{"compound": "gas-phase dissociative electron attachment e⁻ + GaMe2(hmds) → GaMe2⁻ + hmds", "system": "hmds: bis(trimethylsilyl)amido", "method": "B2GP-PLYP-D3(BJ)//ωB97X-D3(BJ)", "remark": "not checked against measurements", "thermochemical threshold energy at 0 K [eV]": 3.38}
{"compound": "amorphous Ga-Zn oxide (Ga:Zn = 1:5)", "system": "random O atom, defect-free", "method": "LAK with a full core hole on r²SCAN geometries", "remark": "such values missed their lab check; a learned potential made the glass", "onset of the O K-edge absorption (where the cross-section reaches 0.25 Mb, with 1 eV broadening, calibrated to ZnO's measured peak, mean over the 22 sites where it's bonded to 1 Ga and 3 Zn) [eV]": 532.33, "onset of the O K-edge absorption (where the cross-section reaches 0.25 Mb, with 1 eV broadening, calibrated to ZnO's measured peak, mean over the 24 sites where it's bonded to 4 Zn) [eV]": 531.98, "centroid of the O K-edge absorption (over 528 to 548 eV, with 1 eV broadening, calibrated to ZnO's measured peak, mean over 56 sites) [eV]": 538.55, "centroid of the O K-edge absorption (over 528 to 548 eV, with 1 eV broadening, calibrated to ZnO's measured peak, lowest of 56 sites) [eV]": 538.16, "centroid of the O K-edge absorption (over 528 to 548 eV, with 1 eV broadening, calibrated to ZnO's measured peak, highest of 56 sites) [eV]": 539.10, "scatter (1σ) of the centroid of the O K-edge absorption (over 56 sites) [eV]": 0.22}